- amorphous HfO2 with 6.7 OH per 100 Å² of surface, reaction O-[C6H11]* + HfCp(NMe2)3 → O-Hf(C5H5)(NMe2)2* + [C6H11]NMe2 (HfCp(NMe2)3 = (cyclopentadienyl)tris(dimethylamido)hafnium) at a full inhibitor layer of 3-hexyne (bound by hexyne + H* → C6H11*; 2.5 per nm²), less one molecule per cell,, surface cell area 1.19 nm²: r²SCAN+rVV10 (remark: an unconfirmed saddle; one patch of a glass that a learned potential made) Bader charge of the reacting O atom at the transition state -1.21 e, Bader charge of the reacting C atom at the transition state 0.34 e, Bader charge of the reacting Hf atom at the transition state 2.42 e, Bader charge of the reacting N atom at the transition state -1.05 e
- amorphous SiO2 with 4.1 OH per nm², reaction O-H* + PH3 → O-PH2* + H2, 1.45 nm² cell: r²SCAN+rVV10 (remark: one patch of a glass that a learned potential made; the slab has a lower form) Bader charge of the reacting O atom at the transition state -1.44 e, Bader charge of the reacting P atom at the transition state 1.56 e
- amorphous TiO2 with 4.1 OH per 100 Å² of surface, reaction O-[C6H11]* + Ru(EtCp)2 → O-Ru(EtCp)* + [C6H11]EtCp (Ru(EtCp)2 = bis(ethylcyclopentadienyl)ruthenium) at a full inhibitor layer of 3-hexyne (bound by hexyne + H* → C6H11*; 2.7 per nm²), less one molecule per cell,, surface cell area 1.46 nm²: r²SCAN+rVV10 (remark: an unconfirmed saddle; one patch of a glass that a learned potential made) Bader charge of the reacting O atom at the transition state -1.00 e, Bader charge of the reacting Ru atom at the transition state 0.91 e
- hydroxylated m-ZrO2(-111) surface (4.5 bridging OH/nm²), reaction [C4H10O3P]H* + Hf(NMe2)4 → [C4H10O3P]Hf(NMe2)3* + HNMe2 (Hf(NMe2)4 = tetrakis(dimethylamido)hafnium) at a full inhibitor layer of butylphosphonic acid (bound by BuPO3H2 + OH* → PC4H10O3* + H2O; 4.5 per nm²), surface cell area 1.33 nm²: r²SCAN+rVV10 (remark: an unconfirmed saddle; the reference layer relaxed to a lower form) Bader charge of the reacting O atom at the transition state -1.54 e, Bader charge of the reacting H atom at the transition state 0.50 e, Bader charge of the reacting Hf atom at the transition state 2.40 e, Bader charge of the reacting N atom at the transition state -1.23 e
- bare rutile-phase GeO2(110) slab, etch step *Ge + *OH + HF(g) → *Ge-F + H2O(g) (HF turning OH into H2O; once the site has reacted with 1 HF), 1.07 nm² supercell: r²SCAN+rVV10 (remark: sensitive to the slab's thickness) Bader charge of the reacting O atom at the transition state -1.25 e, Bader charge of the reacting F atom at the transition state -0.73 e, Bader charge of the reacting H atom at the transition state 0.69 e
- amorphous Al2O3 with 7.2 OH per nm², reaction O-H* + AlMe3 → O-AlMe2* + CH4 (AlMe3 = trimethylaluminium) at a full inhibitor layer of (dimethylamino)trimethylsilane (bound by SiMe3(NMe2) + H* → SiC3H9* + C2H7N; 2.7 per nm²), 1.11 nm² cell: r²SCAN+rVV10 (remark: one patch of a glass that a learned potential made; the slab has a lower form) Bader charge of the reacting O atom at the transition state -1.59 e, Bader charge of the reacting H atom at the transition state 0.43 e, Bader charge of the reacting Al atom at the transition state 2.43 e, Bader charge of the reacting C atom at the transition state -0.59 e
- pristine TiN(100), reaction [C4H9O3P]H* + MoOCl4 → [C4H9O3P]MoOCl3* + HCl at a full inhibitor layer of butylphosphonic acid (bound by BuPO3H2 → PC4H10O3* + ½ H2; 5.6 per nm²), less one molecule per cell,, surface cell area 1.78 nm²: r²SCAN+rVV10 Bader charge of the reacting O atom at the transition state -1.46 e, Bader charge of the reacting H atom at the transition state 0.60 e, Bader charge of the reacting Mo atom at the transition state 1.82 e, Bader charge of the reacting Cl atom at the transition state -0.67 e
- fluorinated β-Ga2O3(010), with 2.9 terminal F and 8.7 bridging F per nm², etch step *GaF2 + HCl(g) → *GaF2-Cl + H (on 1 F) (HCl splitting its H-Cl bond), at a site with one Ga that starts bonded to F at 1.75, F at 1.99, O at 1.87, O at 1.87 and O at 2.05 Å, 1.37 nm² cell: r²SCAN+rVV10 (remark: the path only exchanges a proton, and ends with the molecule whole; the surface is metastable, as it has a lower form; charges from the smooth valence density) Bader charge of the reacting O atom at the transition state -1.30 e, Bader charge of the reacting Ga atom at the transition state 2.01 e, Bader charge of the reacting Cl atom at the transition state -0.48 e, Bader charge of the reacting H atom at the transition state 0.54 e